Computed values

We ran DFT-HSE06 on RuAl3 in Cmcm, #63 and found that its V/N is 15.0 Å3/atom.

We ran TM on ZrPd2In in Fm-3m, #225 and found that its V/N is 17.6 Å3/atom.

We ran PET-OMAD-S (machine-learned potential) on Mg2Zn3S4Se in R3m, #160 and found that its minimum optical phonon frequency ω_min at the Γ point (imaginary modes negative) is 39.08 cm-1, its average κ_L at 300 K is 10.55 W/(m K), its κ_lat ⊥ c at 300 K is 13.24 W/(m K), its lattice contribution to the c-axis thermal conductivity at 300 K is 5.162 W/(m K) and its κ_l,avg (300 K, no isotope scattering) is 11.03 W/(m K).

When Nb3Ni in Pm-3n, #223 is calculated with DFT-r2SCAN, the V/N is 16.3 Å3/atom.

We ran PET-MAD-S 1.6 (machine-learned potential) on In5GaN2P2As2 in P1, #1 and found that its polycrystalline longitudinal sound velocity is 4.801 km/s, its polycrystalline transverse sound velocity is 2.599 km/s and its θ_D^el is 309.9 K.

When Cs3Ag2Cl2Br3 in I4/mmm, #139 is calculated with DFT-r2SCAN (remark: without LO-TO splitting), the highest optical phonon frequency at Γ is 194 cm-1.

When HgAlSI in P3m1, #156 is calculated with PET-MAD-S 1.6+D3(BJ) (machine-learned potential), the minimum optical phonon frequency ω_min at the Γ point (imaginary modes negative) is 17.56 cm-1.

When Sr2CaPbTe4 in P2/m, #10 is calculated with PET-OMAD-S (machine-learned potential), the formation enthalpy is -1.35 eV/atom.

We ran PET-OMat-S (machine-learned potential) on potassium lanthanum sulfide in R-3m, #166 (uniaxial [1-100] strain of -1.5%) and found that its E_strain is 1.352 meV/atom and its applied uniaxial stress (σ > 0 for tension) is -0.964 GPa.

We ran MS2 on SrInClBr2 in P21/m, #11 (ε_biax = -1.2% in the (001) plane) and found that its calculated E_gap is 2.96 eV.

We ran PET-MAD-S 1.6 (machine-learned potential) on RaPdCl6 in R-3m, #166 and found that its minimum optical phonon frequency ω_min at the Γ point (imaginary modes negative) is -27.16 cm-1.

When Cu2Al3 in P-3m1, #164 (in the unit cell of Pt2Al3) is calculated with DFT-PBEsol, the density of states within about 0.2 eV of the Fermi energy is 0.333 states/eV per atom.

We ran DFT-PBEsol on KScCdF6 in P312 and found that its CBM effective mass is 0.71 mₑ.

We ran DFT-PBEsol on LaZrPO6 in P312, #149 and found that its second-order elastic constant C13 is 99.30 GPa, its second-order elastic constant C33 is 188.0 GPa, its second-order elastic constant C44 is 57.76 GPa, its VRH Poisson's ratio is 0.331, its polycrystalline longitudinal sound velocity is 6.764 km/s and its polycrystalline transverse sound velocity is 3.397 km/s.

We ran PET-OMat-S (machine-learned potential) on Sb2GaN2As in P3m1, #156 and found that its minimum optical phonon frequency ω_min at the Γ point (imaginary modes negative) is 62.54 cm-1.

We ran DFT-r2SCAN on Cd2HfSnO6 in R3, #146 (ε_biax = +3% in the (0001) plane) and found that its perpendicular strain ε_⊥ along the (0001) normal is -3.175 %.